Computed values

[r2SCAN] BaSr2RhIn (P4/mmm, No. 123): nearest-neighbour bond length d(Rh–In) = 2.71 Å, nearest-neighbour bond length d(Sr–Rh) = 2.87 Å, nearest-neighbour bond length d(Ba–Sr) = 3.95 Å
[r2SCAN] CaYAuSe3 (Pnma, No. 62): nearest-neighbour bond length d(Au–Se) = 2.63 Å, nearest-neighbour bond length d(Y–Se) = 2.88 Å, nearest-neighbour bond length d(Ca–Se) = 3.00 Å
[r2SCAN] Sc6Zn2CO (Fm-3m, No. 225): nearest-neighbour bond length d(Sc–C) = 2.20 Å, nearest-neighbour bond length d(Sc–O) = 2.22 Å, nearest-neighbour bond length d(Sc–Zn) = 3.12 Å
[r2SCAN+rVV10] C8H5LiO4 (P21/c, No. 14): nearest-neighbour bond length d(H–O) = 1.01 Å, nearest-neighbour bond length d(H–C) = 1.08 Å, nearest-neighbour bond length d(C–O) = 1.23 Å, closest C–C contact distance = 1.39 Å, nearest-neighbour bond length d(Li–O) = 1.91 Å
[r2SCAN] Ta3GeC (Cmcm, No. 63): nearest-neighbour bond length d(Ta–C) = 2.14 Å, nearest-neighbour bond length d(Ta–Ge) = 2.62 Å
[r2SCAN+U+rVV10] Mn4(C2O4)(PO4)2·2H2O (P21/c, No. 14): nearest-neighbour bond length d(H–O) = 0.98 Å, nearest-neighbour bond length d(C–O) = 1.25 Å, nearest-neighbour bond length d(P–O) = 1.53 Å, nearest-neighbour bond length d(Mn–O) = 2.11 Å
[r2SCAN] MnAgAu2 (Fm-3m, No. 225): nearest-neighbour bond length d(Ag–Au) = 2.81 Å, nearest-neighbour bond length d(Mn–Au) = 2.81 Å
[r2SCAN] Fe5Co4Ge (C2/m, No. 12): nearest-neighbour bond length d(Fe–Co) = 2.43 Å, closest Fe–Fe contact distance = 2.46 Å, nearest-neighbour bond length d(Fe–Ge) = 2.48 Å